Calculated properties

crystal  case  functional  remark  result
methylated amorphous SiO2 with 2.8 × 10¹⁴ Si-CH3/cm² and 1.4 × 10¹⁴ OH/cm² (SiOCH model)  reaction [CHO2]* + Ru(EtCp)2 → EtCp* + [CHO2]Ru(EtCp) (Ru(EtCp)2 = bis(ethylcyclopentadienyl)ruthenium) at a full inhibitor layer of HCOOH (bound by HCOOH + OH* → CHO2* + H2O; 1.4 per nm²), in-plane cell area 1.45 nm²  optB88-vdW//r²SCAN+rVV10  not checked against measurements; from a constrained structure, not a true saddle; one patch of a glass that a learned potential made; the slab may have a lower form  ΔETS (vs. separated reactants) 2.37 eV; activation barrier relative to the adsorbed state 3.28 eV
W(110) (clean surface)  reaction [C2H3O2]* + Mo(NtBu)2(NMe2)2 → NMe2* + [C2H3O2]Mo(NtBu)2(NMe2)* (Mo(NtBu)2(NMe2)2 = bis(tert-butylimido)bis(dimethylamido)molybdenum) at a full inhibitor layer of acetic acid (bound by AcOH → C2H3O2* + ½ H2; 7.4 per nm²), in-plane cell area 1.48 nm²  rev-vdW-DF2//r²SCAN+rVV10  not checked against measurements; from a constrained structure, not a true saddle  ΔETS (vs. separated reactants) 6.84 eV; activation barrier relative to the adsorbed state 7.41 eV
amorphous Si3N4 with surface densities of 4.3 NH2 and 4.3 NH per nm²  reaction [C5HF6O2]* + Mo(CO)6 → [C5HF6O2]Mo(CO)5* + CO at a full inhibitor layer of hexafluoroacetylacetone (enol) (bound by Hhfac + NH2* → C5HO2F6* + NH3; 1.7 per nm²), in-plane cell area 1.16 nm²  optB88-vdW//r²SCAN+rVV10  not checked against measurements; its edge-sharing tetrahedra may be unusually reactive; one patch of a glass that a learned potential made; the slab has a lower form  ΔETS (vs. separated reactants) 1.04 eV; activation barrier relative to the adsorbed state 1.68 eV; reaction energy to the adsorbed products, relative to the separated reactants 0.52 eV; ΔE, separated reactants → separated products 0.71 eV
Mo(110) (clean surface)  reaction Mo(NMe2)4 → C8H23MoN4* + H* (by C-H scission; Mo(NMe2)4 = tetrakis(dimethylamido)molybdenum) at a full inhibitor layer of butanethiol (bound by BuSH → C4H9S* + ½ H2; 5.9 per nm²), in-plane cell area 1.54 nm²  rev-vdW-DF2//r²SCAN+rVV10  not checked against measurements; a structure isn't fully relaxed; from a constrained structure, not a true saddle; its electronic state is in doubt; the inhibitors move aside, over an unknown barrier  ΔETS (vs. separated reactants) 6.73 eV; activation barrier relative to the adsorbed state 7.14 eV; shift of the transition-state energy by the inhibitor, inhibited less uninhibited surface, each at its best site 10.27 eV
bare Ru(0001)  reaction RuCp2 → C10H9Ru* + H* (by C-H scission; RuCp2 = bis(cyclopentadienyl)ruthenium) at a full inhibitor layer of 3-hexyne (bound by hexyne → C6H9* + ½ H2; 3.2 per nm²), 1.57 nm² cell  optB88-vdW//r²SCAN+rVV10  not checked against measurements; a higher saddle may lie on the way; the inhibitors move aside, over an unknown barrier  ΔETS (vs. separated reactants) 2.35 eV; activation barrier relative to the adsorbed state 3.14 eV; shift of the transition-state energy by the inhibitor, inhibited less uninhibited surface, each at its best site 3.91 eV
amorphous Al2O3 surface with an OH density of 7.2 nm⁻²  reaction Si2H6 → SiH2(SiH3)* + H*, in-plane cell area 1.11 nm²  rev-vdW-DF2//r²SCAN+rVV10  r2SCAN+rVV10 missed its lab check on barriers; a lower path may exist; one patch of a glass that a learned potential made; the saddle may be that of another motion; the slab has a lower form  ΔETS (vs. separated reactants) 0.87 eV
amorphous HfO2 surface with an OH density of 6.7 nm⁻²  reaction O-H* + HfCp2Cl2 → O-Hf(C5H5)Cl2* + CpH (HfCp2Cl2 = dichlorobis(cyclopentadienyl)hafnium) at a full inhibitor layer of bis(dimethylamino)dimethylsilane (bound by SiMe2(NMe2)2 + H* → SiC4H12N* + C2H7N; 1.7 per nm²), less one molecule per cell,, in-plane cell area 1.19 nm²  optB88-vdW//r²SCAN+rVV10  not checked against measurements; from a constrained structure, not a true saddle; one patch of a glass that a learned potential made  ΔETS (vs. separated reactants) 0.71 eV; activation barrier relative to the adsorbed state 2.26 eV; shift of the transition-state energy by the inhibitor, inhibited less uninhibited surface, each at its best site 1.44 eV
amorphous organosilicate dielectric (SiCOH) averaging 0.67 methyl groups per silicon atom (simulated as Si27C18O45H54)  reaction Si-O + HCl → Si-Cl + H-O of one molecule with one Si-O bond, a single 1.63 Å bond, picked for its low TS energy, between the attacked Si (bound to 3 O, 1 C) and the leaving O (bound to 2 Si, bond angle 140°)  PBE0-D3(BJ) on r²SCAN+rVV10 geometries  barely checked against measurements; the glass is a bond-switching model; probably about 0.2 eV too low, to judge by coupled cluster on molecules  relative TS energy ΔETS (w.r.t. the gas-phase reactant and guest-free glass) 0.84 eV; Ea (from the molecule's lowest state next to the bond) 1.20 eV
Cu2O(100) slab with 5.6 bridge-bonded OH per nm² (native Cu oxide model)  reaction O-H* + MoF6 → O-MoF5* + HF, in-plane cell area 1.43 nm²  optB88-vdW//r²SCAN+rVV10  r2SCAN+rVV10 missed its lab check on barriers; a spin crossing wasn't calculated  ΔETS (vs. separated reactants) -0.68 eV
hydroxylated (-111) surface of monoclinic ZrO2, with 4.5 bridging OH groups per nm²  reaction BuPO3H2 → O2P(OH)Bu* + H* (by O-H scission; BuPO3H2 = butylphosphonic acid), in-plane cell area 1.33 nm²  rev-vdW-DF2//r²SCAN+rVV10  r2SCAN+rVV10 missed its lab check on barriers; a lower path may exist  ΔETS (vs. separated reactants) -2.22 eV
bare TiN(100) surface  reaction Mo(PhEt)2 → Mo(PhEt)* + PhEt* (Mo(PhEt)2 = bis(ethylbenzene)molybdenum) at a full inhibitor layer of acetic acid (bound by AcOH → C2H3O2* + ½ H2; 5.6 per nm²), less one molecule per cell,, in-plane cell area 1.78 nm²  rev-vdW-DF2//r²SCAN+rVV10  not checked against measurements; a spectator ligand has slipped on or left its metal; from a constrained structure, not a true saddle  ΔETS (vs. separated reactants) 2.08 eV; activation barrier relative to the adsorbed state 2.92 eV; shift of the transition-state energy by the inhibitor, inhibited less uninhibited surface, each at its best site 1.87 eV